Simulation summary

According to MACE-MPA-0 (machine-learned potential), Fe1 In1 Nb1 Ru1 in F-43m (-1.5% (001) biaxial strain) has a strain energy per atom of 6.269 meV atom⁻¹ and an average in-plane stress (σ_xx + σ_yy)/2 (tensile > 0) of -4.260 GPa.

At the PET-MAD-S 1.6 (machine-learned potential) level, ordered Cd0.5Hg0.5S0.75Se0.25 in Pm ((010) plane strained biaxially by -2.25%, remaining dimensions unchanged) shows a strain energy per atom of 10.52 meV atom⁻¹ and an average in-plane stress (σ_xx + σ_yy)/2 (tensile > 0) of -2.928 GPa.

According to PET-OMat-S (machine-learned potential), C4 Ta3 V1 in Pm-3m (uniaxial strain ε = +1.6% along [001]) has a strain energy per atom of 4.607 meV atom⁻¹ and a uniaxial normal stress (compression negative) of 8.375 GPa.

At the PET-OMat-S (machine-learned potential) level, ordered Mg0.5Zn0.5O in Cm (+1.6% (001) biaxial strain) shows a strain energy per atom of 3.544 meV atom⁻¹ and an average in-plane stress (σ_xx + σ_yy)/2 (tensile > 0) of 2.841 GPa.

At the PET-OMat-S (machine-learned potential) level, A15 Nb3Pt in Pm-3n (-3% biaxial strain in the (110) plane, other dimensions held) shows a strain energy per atom of 47.77 meV atom⁻¹ and an average in-plane stress (σ_xx + σ_yy)/2 (tensile > 0) of -15.71 GPa.

According to PET-OMat-S+D3(BJ) (machine-learned potential), 87R-silicon carbide (+1.2% (11-20) biaxial strain) has a strain energy per atom of 4.937 meV atom⁻¹ and an average in-plane stress (σ_xx + σ_yy)/2 (tensile > 0) of 6.365 GPa.

According to PET-OMat-S (machine-learned potential), B2 Fe1 W1 in Pnma (uniaxial strain ε = +2% along [001]) has a strain energy per atom of 3.531 meV atom⁻¹ and a uniaxial normal stress (compression negative) of 5.476 GPa.

According to DFT-PBEsol, Pb7SSe5Te in R3m (-1.5% uniaxial strain along [0001]) has a strain energy per atom of 0.955 meV atom⁻¹ and a uniaxial normal stress (compression negative) of -0.686 GPa.

According to DFT-PBEsol, high-temperature hexagonal barium aluminate (+2.4% [0001] uniaxial strain, lateral dimensions fixed) has a strain energy per atom of 5.196 meV atom⁻¹ and a uniaxial normal stress (compression negative) of 4.921 GPa.

At the SevenNet-l3i5 (machine-learned potential) level, AgSc4AlSe8 in P-42m (+2.4% uniaxial strain along [100], other dimensions held) shows a strain energy per atom of 1.340 meV atom⁻¹ and a uniaxial normal stress (compression negative) of 0.612 GPa.

At the DFT (r2SCAN) level, Al1 Pt2 Ti1 in P4/mmm (-3% (001) biaxial strain) (remark: doubtful) shows a strain energy per atom of 18.77 meV atom⁻¹.

According to rVV10, NiPtO4 in P-3m1 (-3% uniaxial strain along [0001], other dimensions held) has a strain energy per atom of 1.914 meV atom⁻¹ and a uniaxial normal stress (compression negative) of -1.969 GPa.